karrooite (MgTi2O5) [Cmcm, #63], -2% biaxial strain in the (100) plane | DFT (r2SCAN) | energy relative to the unstrained cell 8.416 meV/atom | mean in-plane stress, positive in tension -5.742 GPa
Ba3Zr2O7 [I4/mmm, #139], +3% shear strain between [110] and [001] | rigid-ion Morse (force field) | energy relative to the unstrained cell 1.780 meV/atom | shear stress 1.192 GPa
delta-MoN [P63mc, #186], -3% uniaxial strain along [0001] | DFT (PBEsol) (remark: doubtful) | energy relative to the unstrained cell 17.89 meV/atom
Si3CGe2 [Cm, #8], +2% biaxial strain in the (010) plane, other dimensions held | DFT (PBEsol) (remark: doubtful) | energy relative to the unstrained cell 9.668 meV/atom
CuPt-ordered InGaP2 [R3m], +1.5% biaxial strain in the (0001) plane, other dimensions held | GFN1-xTB (tight binding) | energy relative to the unstrained cell 5.256 meV/atom | mean in-plane stress, positive in tension 2.283 GPa
alpha-Zn3P2, -0.8% uniaxial strain along [100] | DFT (PBE) | energy relative to the unstrained cell 0.474 meV/atom | uniaxial stress, positive in tension -0.822 GPa
Ta2AsP [Imm2, #44], +4.5% shear strain between [010] and [100] | PET-OMat-S (machine-learned potential) | energy relative to the unstrained cell 19.21 meV/atom | shear stress 8.070 GPa
PdNiIn3 [P3m1, #156], -0.75% uniaxial strain along [0001] | PET-OMAD-S (machine-learned potential) | energy relative to the unstrained cell 0.539 meV/atom | uniaxial stress, positive in tension -1.262 GPa
LuInTa2O8 [P2], -1.5% biaxial strain in the (001) plane | PET-OMat-S+D3(BJ) (machine-learned potential) | energy relative to the unstrained cell 4.843 meV/atom | mean in-plane stress, positive in tension -4.278 GPa
SiGe9 [Imm2, #44], -1.5% biaxial strain in the (100) plane | Tersoff (force field) | energy relative to the unstrained cell 5.838 meV/atom | mean in-plane stress, positive in tension -2.864 GPa
10H-SiC [P3m1], -3.6% uniaxial strain along [0001], other dimensions held | GFN1-xTB (tight binding) | energy relative to the unstrained cell 21.76 meV/atom | uniaxial stress, positive in tension -17.55 GPa
HfTaSe4, 2D sheet, +3% biaxial strain in its plane | PET-OMat-S (machine-learned potential) | energy relative to the unstrained cell 16.48 meV/atom | mean in-plane stress, positive in tension 2.176 N/m
In2S3 [R-3m, #166], -0.75% biaxial strain in the (0001) plane | r2SCAN+rVV10 | energy relative to the unstrained cell 1.280 meV/atom | mean in-plane stress, positive in tension -1.177 GPa
wurtzite AlN, -1.5% biaxial strain in the (0001) plane, other dimensions held | MACE-MPA-0 (machine-learned potential) | energy relative to the unstrained cell 7.642 meV/atom | mean in-plane stress, positive in tension -7.908 GPa
ScMn6Sn3Si3 [P-6m2, #187], +2.4% biaxial strain in the (0001) plane | PET-OMat-S (machine-learned potential) | energy relative to the unstrained cell 13.66 meV/atom | mean in-plane stress, positive in tension 5.687 GPa
PbSn4S5 [I4/mmm, #139], +2% uniaxial strain along [001], other dimensions held | DFT (PBEsol) | energy relative to the unstrained cell 3.982 meV/atom | uniaxial stress, positive in tension 2.591 GPa
Sc6HgAlC2 [P4/mmm, #123], -1.5% biaxial strain in the (001) plane | PET-OMat-S (machine-learned potential) | energy relative to the unstrained cell 5.743 meV/atom | mean in-plane stress, positive in tension -3.409 GPa
Ni2AuAlSb2 [R3m], -3.6% biaxial strain in the (0001) plane | MACE-MPA-0 (machine-learned potential) | energy relative to the unstrained cell 18.96 meV/atom | mean in-plane stress, positive in tension -4.628 GPa
LaScTa2O8 [Cm, #8], -0.75% uniaxial strain along [001] | DFT (PBEsol) | energy relative to the unstrained cell 0.374 meV/atom | uniaxial stress, positive in tension -1.027 GPa
SnSi6C7 [I-4m2], +2% biaxial strain in the (001) plane, other dimensions held | PET-OMat-S (machine-learned potential) | energy relative to the unstrained cell 12.27 meV/atom | mean in-plane stress, positive in tension 8.404 GPa
Mg2Cd3ZnTe6 [C222, #21], +1% uniaxial strain along [100], other dimensions held | PET-OMAD-S (machine-learned potential) | energy relative to the unstrained cell 0.504 meV/atom | uniaxial stress, positive in tension 0.496 GPa
Ti2SiGe [Pmmm, #47], +1% biaxial strain in the (001) plane, other dimensions held | PET-OMat-S (machine-learned potential) | energy relative to the unstrained cell 3.248 meV/atom | mean in-plane stress, positive in tension 3.324 GPa
Li4Cl3Br [C2/m, #12], -1.5% biaxial strain in the (001) plane | MACE-MPA-0 (machine-learned potential) | energy relative to the unstrained cell 1.706 meV/atom | mean in-plane stress, positive in tension -1.020 GPa
Ti4NbN5 [C2/m], +1% uniaxial strain along [100] | PET-OMAD-S (machine-learned potential) | energy relative to the unstrained cell 0.896 meV/atom | uniaxial stress, positive in tension 2.980 GPa